Calculated properties

| crystal | space group | case | method | remark | result |
|---|---|---|---|---|---|
| TiBaS2H2 | #25 | - | PET-OMat-S (machine-learned potential) | - | volume 15.6 Å3/atom |
| InCaAs | #189 | same cell size and shape as CaAgAs | GGA-PBE | doubtful | Fermi-level density of states 0.481 states/eV per atom |
| AlB7N8 | Cmm2 | -0.5% uniaxial strain along [100] | GFN1-xTB (tight binding) | - | total energy per atom referenced to zero strain 0.460 meV atom⁻¹; uniaxial stress (tension positive) -2.888 GPa |
| SiSn | Fm-3m | - | GFN1-xTB (tight binding) | - | E − E(P-3m1) -93.32 meV atom⁻¹ |
| A15 IrMo3 | - | +1.2% equibiaxial strain in (001) | GGA-PBEsol | - | volumetric mass density 13.01 g/cm3; mean nearest-neighbor separation 2.547 Å; d_min(Mo–first shell) 2.451 Å; distance from molybdenum to the furthest atom in its first coordination sphere 3.053 Å; strain perpendicular to the (001) plane -0.780 % |
| spinel zinc thiochromite | - | - | PET-OMat-S (machine-learned potential) | without LO-TO splitting | highest Γ-point phonon frequency 368 cm⁻¹ |
| BiNa | #123 | under an applied pressure of 1.5 GPa | GGA-PBE | - | DOS within ~0.2 eV of E_F 0.343 states/eV per atom; Fermi velocity averaged over the Fermi surface 11.10 10⁵ m/s |
| V2OsP2 | Pnnm | - | GGA-PBE | - | length of lattice vector a 7.489 Å; unit-cell parameter b 11.91 Å; lattice parameter c 2.947 Å |